the gas-phase dissociation BHEt → BH + C2H5 was studied in r2SCAN-D4//ωB97X-D3(BJ) (remark: not checked against measurements), where its D_0 equals 3.73 eV. the gas-phase dissociation dmap → CH2NMe2 + MeCHO (parent molecule: 1-dimethylamino-2-propoxyl radical) was studied in ωB97M-V//ωB97X-D3(BJ) (remark: not checked against measurements), where its D_0 equals -0.03 eV. TiH₃(SH) → TiH₂(SH) + H (gas phase) was studied in B2GP-PLYP-D3(BJ)//ωB97X-D3(BJ) (remark: not checked against measurements), where its D_0 equals 2.31 eV. CoCl(CO) → CoCl + CO (gas phase) was studied in CCSD(T)//ωB97X-D3(BJ) (remark: not checked against measurements; spin-contaminated), where its D_0 equals 2.02 eV.